an N dangling bond (backed by two Si) with Se in place of the N near the interface of Si3N4 on the polar faces of Al0.25Ga0.75N, 3.3 Å into the amorphous Si3N4 from interface 1, the metal face, (0001), of Al0.25Ga0.75N against Si3N4 | TASK (remark: one site in one model; a metastable level in HSE06; includes a wider rearrangement of the stack; the same calculation in HSE06 missed its lab check) | defect transition level (0/-1) above E_V of Al0.25Ga0.75N 3.66 eV | defect transition level (-1/-2) above E_V of Al0.25Ga0.75N 3.46 eV
O vacancy near the SiO2/Al0.25Ga0.75N interface, polar faces of Al0.25Ga0.75N, 5.8 Å into amorphous SiO2 from interface 2 (N face, (000-1), of Al0.25Ga0.75N), site bonded to 2 Si | r2SCAN meta-GGA (remark: one site in one model; a nearby site is lower; a lower state of another sort isn't counted; not converged with the cell's size; the same calculation in HSE06 missed its lab check) | defect transition level (+2/0) above E_V of Al0.25Ga0.75N 0.68 eV